Calculated properties

compound & system & theory & result \\
\hline
rock salt AlN with Be on 4.17% of the cation sites and Si on 4.17% of the cation sites & stress-free, one quasi-random Al44Be2Si2N48 cell & r2SCAN+rVV10 & mean net Bader charge of Al 2.55 e; mean net Bader charge of Si 3.16 e; mean net Bader charge of Be 1.75 e; mean net Bader charge of N -2.54 e \\
rock salt AlN with As on 8.33% of the anion sites & Al$_{48}$N$_{44}$As$_{4}$ cell at its equilibrium lattice parameters & r2SCAN+rVV10 & mean net Bader charge of Al 2.51 e; mean net Bader charge of N -2.53 e; mean net Bader charge of As -2.34 e \\